Computed values

When an O atom (bonded to 1 Ga and 2 Zn at 1.82 to 2.03 Å) in amorphous phase of In-Ga-Zn-O with 1:3:6 cation stoichiometry (quenched, defect-free, sample ID 8) is calculated with LAK on r2SCAN geometries (remark: such values missed their lab check; a learned potential made the glass), the NQCC C_Q for ¹⁷O is -4.30 MHz.
When an O atom (bonded to 1 In and 2 Ga; 3.60 Å from the defect) at interstitial H (charge +1; as a hydroxyl; nearest metals Zn at 2.4 Å, Ga at 2.6 Å, In at 2.7 Å, Ga at 2.9 Å and Ga at 3.3 Å) in amorphous phase of In-Ga-Zn-O with 1:4:1 cation stoichiometry is calculated with LAK on r2SCAN geometries (remark: such values missed their lab check; a learned potential made the glass), the NQCC C_Q for ¹⁷O is 5.68 MHz.
We ran HSE06 on r2SCAN geometries on an O atom (bonded to 1 In and 2 Ga; 3.60 Å from the defect) at an O vacancy with one H 2.2 Å away (charge -1; as H on metal; the missing O was bonded to 3 Ga; the metals nearest to the vacant site are Ga at 1.6 Å, Ga at 1.6 Å, Ga at 2.5 Å, Ga at 3.2 Å and Ga at 3.3 Å) in amorphous In-Ga-Zn oxide (In:Ga:Zn = 1:3:2) (remark: such values missed their lab check; a learned potential made the glass; metals trap two of the electrons, and in HSE06 such forms are almost never as stable as charge +1) and found that its NQCC C_Q for ¹⁷O is 5.26 MHz.
We ran r2SCAN with semicore states on an O atom (bonded to 3 Ga at 1.83 to 1.95 Å) in amorphous indium gallium oxide with an atomic In:Ga ratio of 1:5 (quenched, defect-free, sample ID 4) (remark: such values missed their lab check; a learned potential made the glass) and found that its NQCC C_Q for ¹⁷O is 5.44 MHz.
We ran r2SCAN with semicore states on an O atom (bonded to 1 In and 2 Ga at 1.83 to 2.15 Å) in amorphous indium gallium oxide with an atomic In:Ga ratio of 2:1 (quenched, defect-free, sample ID 8) (remark: such values missed their lab check; a learned potential made the glass) and found that its NQCC C_Q for ¹⁷O is 5.30 MHz.
We ran HSE06 on r2SCAN geometries on an O atom (bonded to 1 In, 1 Ga and 2 Zn; to 1 Ga and 2 Zn without the defect; 3.68 Å from the defect) at an O vacancy (charge 0; the missing O was bonded to 1 In, 1 Ga and 2 Zn; nearest metals Ga at 1.7 Å, Zn at 2.0 Å, In at 2.4 Å, Zn at 2.5 Å and Ga at 3.2 Å) in amorphous phase of In-Ga-Zn-O with 3:2:1 cation stoichiometry (remark: such values missed their lab check; a learned potential made the glass) and found that its NQCC C_Q for ¹⁷O is 3.71 MHz.
We ran DFT (r2SCAN) on an O atom (of a hydroxyl; neighbours Zn at 1.98 Å (which has 3 O), Zn at 2.01 Å (4 O), Zn at 2.15 Å (5 O); H at 1.002 Å; 1.0 Å from the defect) at interstitial H (charge -1; as a hydroxyl; nearest metals Zn at 2.3 Å, Zn at 2.7 Å, Zn at 2.7 Å, Ga at 2.8 Å and In at 2.8 Å) in amorphous phase of In-Ga-Zn-O with 1:1:4 cation stoichiometry (remark: such values missed their lab check; a learned potential made the glass; metals trap two of the electrons, and in HSE06 such forms are almost never as stable as charge +1; includes a lasting rearrangement of the glass) and found that its NQCC C_Q for ¹⁷O is -3.67 MHz and its electric-field-gradient (EFG) asymmetry η is 0.64.
When an O atom (bonded to 1 In and 2 Ga at 1.89 to 2.10 Å) in amorphous indium gallium oxide with an atomic In:Ga ratio of 1:1 (quenched, defect-free, sample ID 6) is calculated with r2SCAN with semicore states (remark: such values missed their lab check; a learned potential made the glass), the NQCC C_Q for ¹⁷O is 5.94 MHz.
When an O atom (of a hydroxyl; neighbours Zn at 2.03 Å (which has 5 O), In at 2.23 Å (5 O); H at 0.977 Å; 0.98 Å from the defect) at two interstitial H from a split H2 (charge 0; as one H on metal and a hydroxyl; the metals nearest to either H are Zn at 1.6 Å, Zn at 1.7 Å, Zn at 2.5 Å, Zn at 2.5 Å and In at 2.7 Å) in amorphous In-Zn oxide (In:Zn = 1:3) is calculated with LAK on r2SCAN geometries (remark: such values missed their lab check; a learned potential made the glass; includes a lasting rearrangement of the glass), the NQCC C_Q for ¹⁷O is -6.03 MHz and the electric-field-gradient (EFG) asymmetry η is 0.28.
We ran r2SCAN with semicore states on an O atom (bonded to 3 Ga at 1.82 to 1.86 Å) in amorphous gallium zinc oxide with an atomic Ga:Zn ratio of 1:1 (quenched, defect-free, sample ID 7) (remark: such values missed their lab check; a learned potential made the glass) and found that its NQCC C_Q for ¹⁷O is 5.42 MHz.
When an O atom (bonded to 2 In and 1 Zn; 3.83 Å from the defect) at interstitial H (charge +1; as a hydroxyl; nearest metals In at 2.5 Å, In at 2.6 Å, In at 2.7 Å, Ga at 2.7 Å and Zn at 3.0 Å) in amorphous phase of In-Ga-Zn-O with 5:1:6 cation stoichiometry is calculated with HSE06 on r2SCAN geometries (remark: such values missed their lab check; a learned potential made the glass), the NQCC C_Q for ¹⁷O is 3.61 MHz.
We ran HSE06 on r2SCAN geometries on an O atom (bonded to 2 In and 2 Zn; 3.47 Å from the defect) at interstitial H (charge +1; as a hydroxyl; nearest metals Zn at 2.5 Å, Zn at 2.5 Å, Zn at 2.5 Å, In at 2.7 Å and In at 2.8 Å) in amorphous In-Zn oxide (In:Zn = 1:1) (remark: such values missed their lab check; a learned potential made the glass; includes a lasting rearrangement of the glass) and found that its NQCC C_Q for ¹⁷O is 1.85 MHz.
When an O atom (bonded to 1 In and 2 Ga; 2.68 Å from the defect) at an O vacancy (charge +2; the missing O was bonded to 2 In and 1 Ga; nearest metals In at 2.1 Å, In at 2.4 Å, Ga at 2.8 Å, Ga at 3.1 Å and Zn at 3.3 Å) in amorphous phase of In-Ga-Zn-O with 2:3:1 cation stoichiometry is calculated with LAK on r2SCAN geometries (remark: such values missed their lab check; a learned potential made the glass; includes a lasting rearrangement of the glass), the NQCC C_Q for ¹⁷O is 6.12 MHz.
We ran LAK on r2SCAN geometries on an O atom (bonded to 3 In and 1 Zn; 3.24 Å from the defect) at interstitial H (charge -1; as H on metal; nearest metals In at 1.9 Å, In at 2.2 Å, Ga at 2.9 Å, Zn at 2.9 Å and In at 3.1 Å) in amorphous In-Ga-Zn oxide (In:Ga:Zn = 10:1:1) (remark: such values missed their lab check; a learned potential made the glass; usually not the lowest form at this charge) and found that its NQCC C_Q for ¹⁷O is -1.62 MHz.
We ran r2SCAN with semicore states on an O atom (bonded to 1 In and 2 Ga at 1.82 to 2.04 Å) in amorphous phase of In-Ga-Zn-O with 1:2:1 cation stoichiometry (quenched, defect-free, sample ID 8) (remark: such values missed their lab check; a learned potential made the glass; the sign means little, as η is near 1) and found that its NQCC C_Q for ¹⁷O is -3.62 MHz.
When an O atom (bonded to 1 In and 2 Ga; 2.38 Å from the defect) at interstitial H (charge -1; as H on metal; nearest metals Ga at 1.5 Å, Ga at 2.8 Å, Ga at 3.0 Å, Ga at 3.3 Å and In at 3.4 Å) in amorphous indium gallium oxide with an atomic In:Ga ratio of 1:2 is calculated with DFT (r2SCAN) (remark: such values missed their lab check; a learned potential made the glass; usually not the lowest form at this charge), the NQCC C_Q for ¹⁷O is 5.37 MHz and the electric-field-gradient (EFG) asymmetry η is 0.72.
We ran LAK on r2SCAN geometries on an O atom (bonded to 3 Ga; 2.75 Å from the defect) at an O vacancy with one H 2.2 Å away (charge -1; as H on metal; the missing O was bonded to 2 Ga and 1 Zn; the metals nearest to the vacant site are Ga at 1.6 Å, Ga at 1.7 Å, Zn at 2.4 Å, Ga at 3.0 Å and Ga at 3.1 Å) in amorphous gallium zinc oxide with an atomic Ga:Zn ratio of 5:1 (remark: such values missed their lab check; a learned potential made the glass; metals trap two of the electrons) and found that its NQCC C_Q for ¹⁷O is 5.61 MHz.
We ran LAK on r2SCAN geometries on an O atom (bonded to 1 In, 1 Ga and 2 Zn; 2.94 Å from the defect) at interstitial H (charge -1; as H on metal; nearest metals In at 1.9 Å, In at 2.2 Å, Ga at 2.8 Å, Zn at 2.9 Å and In at 2.9 Å) in amorphous In-Ga-Zn oxide (In:Ga:Zn = 3:1:1) (remark: such values missed their lab check; a learned potential made the glass; usually not the lowest form at this charge) and found that its NQCC C_Q for ¹⁷O is 1.40 MHz.
We ran LAK on r2SCAN geometries on an O atom (bonded to 3 In and 1 Zn; 2.36 Å from the defect) at an O vacancy with two H 4.3 Å away (charge 0; as two H on metals; the missing O was bonded to 4 In; the metals nearest to the vacant site are In at 2.2 Å, In at 2.7 Å, In at 2.7 Å, In at 2.9 Å and Zn at 3.0 Å) in amorphous indium zinc oxide with an atomic In:Zn ratio of 1:2 (remark: such values missed their lab check; a learned potential made the glass; includes a lasting rearrangement of the glass) and found that its NQCC C_Q for ¹⁷O is 2.13 MHz.
When an O atom (bonded to 1 Ga and 2 Zn at 1.85 to 1.98 Å) in amorphous Ga-Zn oxide (Ga:Zn = 1:5) (defect-free, quenched sample 6) is calculated with LAK on r2SCAN geometries (remark: such values missed their lab check; a learned potential made the glass), the NQCC C_Q for ¹⁷O is 4.02 MHz.
When an O atom (bonded to 2 Ga and 1 Zn; 3.99 Å from the defect) at an O vacancy with one H 3.5 Å away (charge -1; as H on metal; the missing O was bonded to 2 Ga and 1 Zn; the metals nearest to the vacant site are Ga at 1.3 Å, Ga at 1.8 Å, Zn at 2.1 Å, Ga at 3.2 Å and Ga at 3.5 Å) in amorphous gallium zinc oxide with an atomic Ga:Zn ratio of 2:1 is calculated with DFT (r2SCAN) (remark: such values missed their lab check; a learned potential made the glass; metals trap two of the electrons), the NQCC C_Q for ¹⁷O is 5.01 MHz and the electric-field-gradient (EFG) asymmetry η is 0.89.
We ran r2SCAN with semicore states on an O atom (bonded to 3 In at 2.08 to 2.16 Å) in amorphous In-Zn oxide (In:Zn = 2:1) (defect-free, quenched sample 4) (remark: such values missed their lab check; a learned potential made the glass) and found that its NQCC C_Q for ¹⁷O is 5.08 MHz.
We ran r2SCAN with semicore states on an O atom (bonded to 1 In, 1 Ga and 1 Zn at 1.80 to 2.05 Å) in amorphous phase of In-Ga-Zn-O with 2:1:2 cation stoichiometry (quenched, defect-free, sample ID 7) (remark: such values missed their lab check; a learned potential made the glass) and found that its NQCC C_Q for ¹⁷O is 4.88 MHz.
When an O atom (bonded to 3 Ga; 3.36 Å from the defect) at interstitial H (charge -1; as a hydroxyl; nearest metals Ga at 2.5 Å, Ga at 2.5 Å, Ga at 2.7 Å, Ga at 3.2 Å and Ga at 3.2 Å) in amorphous Ga2O3 is calculated with DFT (r2SCAN) (remark: such values missed their lab check; a learned potential made the glass; metals trap two of the electrons), the NQCC C_Q for ¹⁷O is 6.24 MHz and the electric-field-gradient (EFG) asymmetry η is 0.60.